Within rev-vdW-DF2, the WOCl4 adsorption complex on clean W(110) (molecularly adsorbed at 0.88 per nm²) (remark: partly dissociated, with a bond stretched by over 18%; at best metastable, as a reacted form is lower in r2SCAN+rVV10) is found to have a shortest bond from adsorbate W to surface W of 2.64 Å.

Within CCSD(T)//ωB97X-D3(BJ), the gas-phase dissociation TaF3(NH2) → TaF3 + NH2 (remark: not checked against measurements) is found to have a bond dissociation energy at 0 K of 3.60 eV.

Within rev-vdW-DF2, the Ga_Si defect 4.2 Å beneath the Si-terminated MnP-type RhSi(011) surface (axis convention b < a < c) (remark: this method missed its lab check on pure metals) is found to have a substitution energy (Ga taken from gaseous GaH3 minus 3/2 H2, Si returned to solid Si) of -0.78 eV.

Within HSE06 at r2SCAN's lattice, the tantalum–hydrogen complex (Ta_Hf–H_i) in ordered Hf0.5Zr0.5O2 [Pc] (polar orthorhombic phase, Hf and Zr in alternate (001) planes, charge -2, C1 symmetry, local vibrational mode: the 2nd highest of 3) is found to have a harmonic wavenumber of 1348 cm-1.

Within RPBE on rescaled r2SCAN geometries, a free-standing 0.72 nm thick (100) film of NiAl [Pm-3m] (5 atomic layers, both faces Al-terminated, with 6.1 O atoms/nm² adsorbed in an ordered layer on the top face, 300 K, current along [010]) (remark: not checked against measurements; for the clean film: a slightly lower magnetic state may exist) is found to have a ratio to the clean film's ballistic conductance (along the same crystal direction) of 0.643.

Within B2GP-PLYP-D3(BJ)//ωB97X-D3(BJ), the gas-phase dissociative ionization e⁻ + SiH3(NCO) → SiH3⁺ + NCO + 2 e⁻ (remark: not checked against measurements) is found to have a thermochemical threshold energy at 0 K of 13.08 eV.

Within ωB97M-V//ωB97X-D3(BJ), gaseous RhH(CO) (name: carbonylhydridorhodium) is found to have a ground-state spin multiplicity of 1.

Within PBEsol ΔSCF on r2SCAN+rVV10 geometries, a surface Hf atom (bonded to 6 O, and to C of the adsorbate; 0.9 Å below the adsorbate-free surface's top heavy atom) beside intact adsorbed AlMe2Cl on HfO2(-111) (monoclinic, clean surface) (adsorbate coverage of 0.76 per nm²) (remark: its lab check passed, but had no case like this; its calibration, in a metal, may not carry over; less sure for a transition metal in a compound) is found to have a core-level Hf 4f7/2 binding energy (from the vacuum level of the adsorbate-free surface, calibrated to one measured line) of 21.40 eV.

Within ωB97X-D3(BJ), the addition reaction MoOCl3 + H2O → Mo(OH)2Cl3 in the gas phase is found to have a Hirshfeld charge on the Mo in the product of 0.81 e.

gaseous Ta(NtBu)(OH)3 (name: (tert-butylimido)trihydroxotantalum) was studied in ωB97X-D3(BJ), where its zero-point energy equals 4.528 eV.

Within RPBE + a wind-force scattering model, the jump of one solute Pd atom into a neighboring Cu vacancy in Cu [Fm-3m] (2.53 Å jump with fractional vector 0, 0.5, 0.5) (remark: the same calculation in r2SCAN missed its lab check) is found to have an electron-wind coefficient K, the wind's effective charge times the resistivity (negative if pushed along the electron flow) (current along the jump) of -119 μΩ cm.

The reaction Mg(C5H5)2(g) + NH2* → NH(MgC5H5)* + C5H6(g) (exchange with a surface group; the two bonds swap partners) at a surface Ga atom on otherwise clean In0.25Ga0.75N(10-10) surface (with an H-terminated N neighbour, 1.39 nm² supercell) was studied in RPBE//r2SCAN+rVV10 (remark: not checked against measurements; a higher saddle may lie on the way; a lower path may exist; one random arrangement of the alloy; the saddle covers only a later part of the step), where its overall barrier (largest rise from any state to a later one, desorption included) equals 1.50 eV.

Within HSE06-D3//r2SCAN+rVV10, SiH4 adsorbed on a bare GaSb(110) slab (molecularly adsorbed at 0.63 per nm²) (remark: the same calculation in r2SCAN+rVV10 missed its lab check) is found to have an adsorption energy (negative if bound) of -0.45 eV.

A Cl atom (bonded to Ir of the surface) of reacted SiMe3Cl (split into C3H9Si (on O) and Cl (on Ir)) on p(2×2)-O/Ir(111) (0.25 ML, fcc hollow) (adsorbate coverage of 0.98 per nm²) was studied in r2SCAN ΔSCF on r2SCAN+rVV10 geometries (remark: its lab check passed, but had no case like this; other products may be lower), where its core-level Cl 2p3/2 binding energy (from the Fermi level, calibrated to one measured line) equals 197.03 eV.

Within HSE06 on r2SCAN geometries, an O atom (bonded to 1 Ga and 3 Zn; 3.34 Å from the defect) at an O vacancy holding one H (charge -1; as H on metal; the missing O was bonded to 3 In and 1 Ga; nearest metals Zn at 1.4 Å, In at 1.8 Å, In at 2.3 Å, Ga at 3.0 Å and Ga at 3.5 Å) in amorphous InGaZnO4 of low density (5.53 g/cm³) (remark: such values missed their lab check; a learned potential made the glass; metals trap two of the electrons, and in HSE06 such forms are almost never as stable as charge +1; includes a lasting rearrangement of the glass) is found to have a quadrupole coupling C_Q of ¹⁷O of 2.94 MHz.

monolayer H-terminated Si(111) (one H per top Si atom) after adsorbing 2.6 HCl molecules per nm² (simulation cell with a 1.15 nm² cross-section parallel to the surface) was studied in r2SCAN+rVV10 (remark: a rebuilt layer, which a real surface needn't reach; from a provisional projection), where its mean ICOHP of the intact back bonds to Si before the modification (surface Si bonded to 1 H of the added atoms) equals -5.54 eV and its mean ICOHP of the intact back bonds to Si after the modification (surface Si bonded to 1 H of the added atoms) equals -5.62 eV.

Mo on Ge's site in GeSi3 [P-4m2] (an ordered alloy) was studied in hybrid DFT (HSE06) (remark: less sure for a partly filled d or f shell; a charge may not be stable; this method missed its lab check), where its transition level above valence band (0/-1) equals 0.92 eV and its transition level below conduction band (0/-1) equals 0.00 eV.

CNH(a) → CN(a) + H(a) on the (110) face of CsCl-prototype RuSi terminated by both Ru and Si was studied in RPBE//rev-vdW-DF2 (remark: not checked against measurements), where its reaction energy (each species adsorbed separately) equals 0.61 eV.

Within DFT (PBEsol), the zirconium interstitial (Zr_i) in CoSi2 (cobalt silicide) [Fm-3m] (remark: not checked against measurements) is found to have a formation energy relative to that of Zr's most stable site (extreme Co-rich limit, where a native defect costs no energy) of 0.12 eV, a formation energy relative to that of Zr's most stable site (extreme Si-rich limit, where a native defect costs no energy) of 0.00 eV and a formation energy relative to that of Zr's most stable site (chemical potentials midway between their two extremes) of 0.00 eV.

Within DFT (r2SCAN), a vacant aluminum site (VAl) in Al6Re intermetallic [Cmcm] (remark: not checked against measurements) is found to have a migration volume (along b) of 1.3 Å³, a Vineyard attempt frequency (along b) of 6.5 THz and a magnitude of the saddle's imaginary frequency (along b) of 5.2 THz.

the addition reaction CrO2Cl2 + H2 → Cr(OH)2Cl2 in the gas phase was studied in PBE0-D3(BJ)//ωB97X-D3(BJ) (remark: not checked against measurements), where its activation enthalpy at 298 K (from separated reactants, singlet path) equals 109.3 kJ/mol.

the gas-phase dissociative electron attachment e⁻ + W(NH2) → W⁻ + NH2 was studied in r2SCAN-D4//ωB97X-D3(BJ) (remark: not checked against measurements; a ground state's spin is unsure), where its thermochemical threshold energy at 0 K equals 2.62 eV.

a neutral Mo atom interacting with a neutral Pb atom in vacuum (unrestricted formalism, lowest electronic state obtained) was studied in scalar-relativistic LDA (remark: unlike r2SCAN's), where its net number of unpaired spins (1.4 Å apart) equals 0.00.

Within r2SCAN+rVV10, the reaction Si-O + HF → Si-F + H-O of one molecule with one Si-O bond in Si36O75H6 model of amorphous SiO2 with a 1:6 OH-to-Si ratio (molecule alongside, prior to cleavage of one 1.64 Å bond chosen for its low-lying saddle point, between the attacked Si (bonded to 4 O) and the leaving O (bonded to 2 Si, angle at O 120°)) (remark: the glass is a bond-switching model) is found to have a distance from the attacked Si to the leaving O of 1.63 Å, a distance from the attacked Si to the molecule's F of 3.65 Å, a distance from the molecule's F to the transferred H of 0.96 Å and a distance from the leaving O to the transferred H of 3.22 Å.

Within hybrid DFT (HSE06), O vacancy with 2 added H atoms near the amorphous Al2O3/amorphous InGaZn4O7 interface (d_int = 0.1 Å (in a-Al2O3, from interface #1)) (remark: one site in one model) is found to have a net spin moment (charge state +2) of 0.00 μB.

An O atom (bonded to 2 In and 1 Ga; to 3 In and 1 Ga without the defect; 3.75 Å from the defect) at interstitial H (charge -1; as a hydroxyl; nearest metals Zn at 2.4 Å, Ga at 2.5 Å, Zn at 3.0 Å, In at 3.2 Å and Ga at 3.3 Å) in amorphous In-Ga-Zn oxide (In:Ga:Zn = 4:2:3) was studied in LAK on r2SCAN geometries (remark: such values missed their lab check; a learned potential made the glass; it may ionize in a larger cell; metals trap two of the electrons, and in HSE06 such forms are almost never as stable as charge +1; includes a lasting rearrangement of the glass), where its quadrupole coupling C_Q of ¹⁷O equals 4.60 MHz.

Within RPBE, the Al3Sc(111)/Ru(0001) coincidence interface containing interstitial fluorine (0.87 nm² of interface per solute atom, supercell with 3:13 surface cells, rotation angle 16.1°, in-plane strains in Ru of 2.7% and 2.7%) (remark: not checked against measurements; an idealized interface, with no sites tried inside the Ru) is found to have a segregation energy from an interstitial site in bulk Al3Sc (negative if bound) (most stable site) of -0.78 eV.

Within DFT (LDA), Hf0.5Zr0.5O2 in space group Pca2₁ (No. 29) ((001)-oriented film at +3% biaxial strain, single Hf16Zr16O64 special quasirandom structure, lowest unconstrained polarization-switching path found for 32 formula units) (remark: not checked against measurements; the path passes a structure below both polar states; its saddle is one of uniform reversal) is found to have a switching barrier of 13.2 meV per formula unit.

2,2,6,6-tetramethyl-3,5-heptanedione (enol) adsorbed on amorphous Al2O3 with 7.2 OH per nm² (coverage 0.45 per nm², intact) was studied in rev-vdW-DF2//r2SCAN+rVV10 (remark: not checked against measurements; one small patch, and a learned potential made the glass; the surface is metastable, as it has a lower form), where its adsorption energy (negative if bound) equals -1.28 eV.

Within DFT (PBEsol), H-segregated Rh(111)/wz-AlN(000-1) coincidence interface, N-terminated (solute coverage 1 atom per 0.75 nm², 4:3 coincidence cell, 30° rotation, AlN strained -0.1% and -0.1%) (remark: not checked against measurements; an idealized interface, with no sites tried inside the AlN) is found to have a segregation energy from an interstitial site in bulk Rh (negative if bound) (most stable site) of 0.16 eV.

An oxygen atom occupying a carbon lattice site (OC) in 3C-CSi (3C polytype, charge +1, spin 1/2, about Td symmetry, nucleus: Si with 4 C at 1.88 to 1.92 Å, 2.99 Å from the atom with the most spin, mean of 12 alike) was studied in PBEsol on HSE06 geometries (remark: the cell is far too small for this state; the isotropic part lacks core polarization), where its isotropic ²⁹Si hyperfine coupling a equals -1.09 MHz and its axial ²⁹Si hyperfine coupling b (A∥ = a + 2b) equals -0.36 MHz.

hydrolytic cleavage of the silicon–oxygen bond of the SiO2 model compound SiF3-OSiH3 facilitated by aqueous HF (3 extra explicit H2O, [etchant] = 1 M, associative alternative to the lowest pathway found) was studied in ωB97M-V/C-PCM//B3LYP-D4 (remark: this method missed its lab check), where its Gibbs energy barrier at 25 °C (largest rise from the reactants or any minimum reached first) equals 54.9 kJ/mol.